Simulation summary

| Crystal | System | Functional | Remark | Log10 of the uptake rate on Co(0001) over that on SiO2 (150 °C) | Log10 of the uptake rate on Co(0001) over that on SiO2 (250 °C) | Log10 of the uptake rate on Co(0001) over that on SiO2 (350 °C) |
|---|---|---|---|---|---|---|
| clean Co(0001) surface versus an a-SiO2 surface with 4.1 OH groups per nm² | initial uptake of dicobalt hexacarbonyl tert-butylacetylene with no inhibitor, precursor gas at 10 Pa | transition-state theory on rev-vdW-DF2//r2SCAN+rVV10 (no better than guessing on published processes) | this method missed its lab check on sticking probabilities; first steps on ideal surfaces, not a film's selectivity; one patch of a glass that a learned potential made; the slab has a lower form; this approach missed its lab check on selectivity; uptake on Co(0001) may be too high; uptake on SiO2 is rough | 13.5 | 11.7 | 10.5 |